We ran r2SCAN+rVV10 on an adatom of Cl on free-standing monolayer 2H-WS2 (remark: such values missed their lab check) and found that its E(+1/0) - E_VBM is 0.04 eV, its E_CBM - E(+1/0) is 1.93 eV, its vacuum-referenced (+1/0) charge transition level is -5.91 eV, its E(0/−1) - E_VBM is 1.11 eV, its E_CBM - E(0/−1) is 0.86 eV and its vacuum-referenced (0/-1) charge transition level is -4.84 eV.

When free-standing ML InSe containing a same-plane V_SeV_Se divacancy is calculated with r2SCAN+rVV10 + spin-orbit coupling (remark: such values missed their lab check), the E(0/−1) - E_VBM is 1.49 eV, the E_CBM - E(0/−1) is 0.56 eV, the vacuum-referenced (0/-1) charge transition level is -4.75 eV, the E(−1/−2) - E_VBM is 2.35 eV, the E_CBM - E(−1/−2) is -0.30 eV and the vacuum-referenced (-1/-2) charge transition level is -3.89 eV.

When Na at the Hf position (Na_Hf) in m-HfO2 is calculated with HSE (remark: the host's gap may be too narrow), the E(+1/0) - E_VBM is 0.68 eV, the E_CBM - E(+1/0) is 5.00 eV, the E(0/−1) - E_VBM is 1.44 eV, the E_CBM - E(0/−1) is 4.24 eV, the E(−1/−3) - E_VBM is 1.62 eV and the E_CBM - E(−1/−3) is 4.06 eV.

We ran r2SCAN with HSE06 band edges on Pb at the C position (Pb_C) in zinc-blende SiC (remark: spin-orbit coupling matters here, and is left out) and found that its E(+2/+1) - E_VBM is 0.85 eV, its E_CBM - E(+2/+1) is 1.37 eV, its E(+1/0) - E_VBM is 1.29 eV and its E_CBM - E(+1/0) is 0.94 eV.

We ran HSE on Rh at the Al position (Rh_Al) in alpha-Al2O3 (No. 167) (remark: less sure for a partly filled d or f shell; the carriers may be the host's own; a charge may not be stable; the host's gap may be too narrow) and found that its E(+2/+1) - E_VBM is 0.32 eV and its E_CBM - E(+2/+1) is 7.79 eV.

We ran HSE on isolated silver adatom on an unsupported 2H-MoSe2 monolayer (remark: the defect holds the carrier little better than the perfect sheet does; such values missed their lab check) and found that its E(0/−1) - E_VBM is 2.11 eV, its E_CBM - E(0/−1) is -0.14 eV and its vacuum-referenced (0/-1) charge transition level is -3.61 eV.

When intralayer O interstitial in free-standing monolayer 2H-MoS2 is calculated with dielectric-dependent range-separated hybrid r2SCAN (remark: the same atoms are lower as another defect; a charge is only barely stable; such values missed their lab check), the E(0/−1) - E_VBM is 2.73 eV, the E_CBM - E(0/−1) is 0.02 eV and the vacuum-referenced (0/-1) charge transition level is -3.93 eV.

When the vacancy-vacancy pair (V_O–V_O) in MgO (No. 225) (lowest formation energy configuration for each q) is calculated with DD-r2SCAN (remark: the pair may not be bound; a doubtful electronic state; not checked against measurements), the E(+2/+1) - E_VBM is 4.48 eV, the shift per unit pressure of the (+2/+1) defect level measured from the valence band edge, ET − EV is -13 meV/GPa and the pressure coefficient of EC − ε(+2/+1) is 78 meV/GPa.